DFT results

orthorhombic B2 Cr1 (Pmmn) by DFT-r2SCAN → ρ 5.04 g cm⁻³, decomposition energy (negative if stable) 131 meV atom⁻¹, cohesion energy 5.51 eV/atom, DOS at E_F 0.23 per eV per atom; vs experiment: B2 Cr1 (P6/mmm): density 5.2 g/cm³ (ceramic, bulk density)
tetragonal Ba4 O6 Ti1 (I4/mmm) by DFT-HSE06 → calculated lowest direct bandgap 3.32 eV